crystal  space group  theory  result  observed
CuFeO(AsO4)  Pnma  r2SCAN meta-GGA  density 4.83 g/cm³; energy above competing phases 20 meV/atom; cohesive energy 4.50 eV/atom  -
Ag2BS3Tl  Pmmn, #59  r2SCAN meta-GGA  density 5.71 g/cm³; energy above competing phases 23 meV/atom; cohesive energy 3.61 eV/atom  -
EuKO6Si2  P4/mmm, #123  r2SCAN meta-GGA  density 5.97 g/cm³; energy above competing phases 248 meV/atom; cohesive energy 5.67 eV/atom  -
BiNdO6Ra2  C2/m, #12  r2SCAN meta-GGA  density 8.67 g/cm³; energy above competing phases -102 meV/atom  -
B4N5Si  C2, #5  DFT (PBE)  density 2.13 g/cm³; energy above competing phases 63 meV/atom; cohesive energy 6.72 eV/atom  -
MnTcBr6  R-3  r2SCAN+U+rVV10  density 5.00 g/cm³; energy above competing phases 48 meV/atom  -
Cu2O7P2  C2/m, #12  DFT (PBEsol)  density 3.21 g/cm³  Cu2O7P2 (C2/c): density 4.15 g/cm³
LiNi7  Fm-3m, #225  DFT (PBE)  density 8.01 g/cm³; energy above competing phases -14 meV/atom; cohesive energy 4.39 eV/atom; states at Fermi level 1.10 per eV per atom  -
Ni2O6Sr3  R-3c, #167  r2SCAN+U  density 5.65 g/cm³; energy above competing phases -8 meV/atom  -
Pb2SnGeTe4  P4/mmm  r2SCAN+rVV10  density 7.29 g/cm³; energy above competing phases 56 meV/atom; cohesive energy 3.24 eV/atom; states at Fermi level 0.01 per eV per atom  -
K2CuMnF8  P4/m  r2SCAN meta-GGA  density 3.39 g/cm³; energy above competing phases 64 meV/atom; cohesive energy 3.97 eV/atom  -
AgBiSe2  P3m1, #156  r2SCAN+rVV10  density 7.24 g/cm³; cohesive energy 3.08 eV/atom  AgBiSe2 (P-3m1): density 7.95 g/cm³ (300 K, X-ray density)
BaH6Pt  R-3m, #166  r2SCAN meta-GGA  density 5.88 g/cm³; energy above competing phases -59 meV/atom; cohesive energy 3.27 eV/atom  -
FeRuSiV  F-43m, #216  r2SCAN+rVV10  density 8.10 g/cm³; energy above competing phases 41 meV/atom; cohesive energy 5.82 eV/atom; states at Fermi level 0.51 per eV per atom  -
KCuI3  C2/m  r2SCAN meta-GGA  density 4.32 g/cm³; energy above competing phases 37 meV/atom; cohesive energy 2.44 eV/atom  -
Cl2OPd2  I41/amd, #141  r2SCAN meta-GGA  density 4.97 g/cm³; energy above competing phases 26 meV/atom; cohesive energy 3.34 eV/atom  -
Se3TeTl8  P-4, #81  DFT (PBE)  density 7.97 g/cm³; energy above competing phases 85 meV/atom; cohesive energy 2.46 eV/atom  -
BaMgP2Zn  P-3m1, #164  r2SCAN meta-GGA  density 4.07 g/cm³; energy above competing phases 26 meV/atom; cohesive energy 3.36 eV/atom  -
CsNaTe  P4/nmm, #129  r2SCAN meta-GGA  density 3.86 g/cm³; energy above competing phases -51 meV/atom; cohesive energy 2.58 eV/atom  -
B2Hf3Ni2Os3  Pbam, #55  r2SCAN meta-GGA  density 15.27 g/cm³; energy above competing phases 64 meV/atom; cohesive energy 7.11 eV/atom; states at Fermi level 0.34 per eV per atom  -
Cs2HgS4Sn  I-42m, #121  r2SCAN+rVV10  density 4.96 g/cm³; cohesive energy 3.17 eV/atom  -
Cl6Rb2Se  Fm-3m, #225  r2SCAN+rVV10  density 3.15 g/cm³; energy above competing phases -103 meV/atom; cohesive energy 2.77 eV/atom  density 3.07 g/cm³ (cubic I1_1)
F14Li2MoOTi2  I41/a, #88  r2SCAN+rVV10  density 3.23 g/cm³; energy above competing phases 20 meV/atom; cohesive energy 4.99 eV/atom  -
Cs3LaF6  P21/c  r2SCAN meta-GGA  density 4.25 g/cm³; energy above competing phases 24 meV/atom; cohesive energy 4.64 eV/atom  -
NaCaAu  F-43m  r2SCAN meta-GGA  density 5.03 g/cm³; cohesive energy 2.63 eV/atom; states at Fermi level 0.356 per eV per atom  -
AlLuSi  Cmcm, #63  r2SCAN meta-GGA  density 6.94 g/cm³; energy above competing phases -7 meV/atom; cohesive energy 4.82 eV/atom; states at Fermi level 0.26 per eV per atom  -
BBa5Fe11O23  P1, #1  r2SCAN meta-GGA  density 4.79 g/cm³; energy above competing phases 21 meV/atom; cohesive energy 5.48 eV/atom  -
NbSb2Ti3  Immm, #71  DFT (PBE)  density 6.90 g/cm³; energy above competing phases -7 meV/atom; cohesive energy 5.15 eV/atom; states at Fermi level 0.69 per eV per atom  -
stannite CdCu2Se4Sn  -  r2SCAN meta-GGA  density 5.70 g/cm³; energy above competing phases 5 meV/atom; cohesive energy 3.23 eV/atom; states at Fermi level 0.00 per eV per atom  density 5.778 g/cm³ (stannite, 300 K, X-ray)
LiNbO3-type LiO3Re  -  r2SCAN meta-GGA  density 8.02 g/cm³; cohesive energy 5.39 eV/atom  -
Li8SnAs  P6/mmm  DFT (PBE)  density 2.11 g/cm³; cohesive energy 2.26 eV/atom; states at Fermi level 0.27 per eV per atom  -
Li5Ni3O8  P2/c, #13  r2SCAN meta-GGA  density 4.40 g/cm³; energy above competing phases 9 meV/atom; cohesive energy 4.42 eV/atom  -